Computed values

Formula	Space group	Functional	Result
Ba2(O2)F2	C2/m	r2SCAN shifted to the HSE06 gap	refractive index at 589 nm (at 33° from c) 1.60; refractive index at 589 nm (at 37° from a) 1.65; refractive index at 589 nm (along b) 1.68
Ba2HgSb2	Cmc21	r2SCAN shifted to the HSE06 gap + spin-orbit coupling	refractive index at 589 nm (along a) 4.50; refractive index at 589 nm (along b) 4.00; refractive index at 589 nm (along c) 4.21
C$_{3}$H$_{4}$N$_{2}$S	Pbca, orthorhombic	r2SCAN+rVV10 shifted to the HSE06 gap	refractive index at 589 nm (along a) 1.86; refractive index at 589 nm (along b) 1.91; refractive index at 589 nm (along c) 1.95
ZnAl$_{2}$Br$_{8}$	C2/m, monoclinic	r2SCAN+rVV10 shifted to the HSE06 gap	refractive index at 589 nm (along b) 1.84; refractive index at 589 nm (at 31° from a) 1.89; refractive index at 589 nm (at 29° from c) 1.90
Pb$_{2}$CuO$_{2}$Cl$_{2}$	I4/mmm, tetragonal	r2SCAN+rVV10 shifted to the HSE06 gap	refractive index at 589 nm (across c) 2.64; refractive index at 589 nm (along c) 2.25
Cu$_{2}$WTe$_{4}$	P$\bar{4}$2m, tetragonal	r2SCAN+rVV10 shifted to the HSE06 gap	refractive index at 589 nm (across c) 4.71; refractive index at 589 nm (along c) 4.26
ZnPdO3	R-3	r2SCAN shifted to the HSE06 gap	refractive index at 589 nm (across c) 3.05; refractive index at 589 nm (along c) 2.98
Na$_{4}$CdSi$_{2}$Se$_{6}$	C2, monoclinic	r2SCAN shifted to the HSE06 gap	refractive index at 589 nm (at 29° from a) 2.33; refractive index at 589 nm (at 12° from c) 2.41; refractive index at 589 nm (along b) 2.47
Ca2ThH8	Immm	r2SCAN shifted to the HSE06 gap	refractive index at 589 nm (along a) 2.52; refractive index at 589 nm (along b) 2.42; refractive index at 589 nm (along c) 2.38
BaCuO$_{2}$Br	Cmcm, orthorhombic	r2SCAN shifted to the HSE06 gap	refractive index at 589 nm (along a) 2.08; refractive index at 589 nm (along b) 1.75; refractive index at 589 nm (along c) 2.23
Ca$_{4}$Ni$_{3}$CoSi$_{8}$O$_{24}$	P2, monoclinic	r2SCAN+U shifted to the HSE06 gap	refractive index at 589 nm (at 34° from a) 1.72; refractive index at 589 nm (along b) 1.74; refractive index at 589 nm (at 18° from c) 1.76
FeF$_{3}$·9H$_{2}$O	R3, rhombohedral	r2SCAN+U+rVV10 shifted to the HSE06 gap	refractive index at 589 nm (across c) 1.45; refractive index at 589 nm (along c) 1.46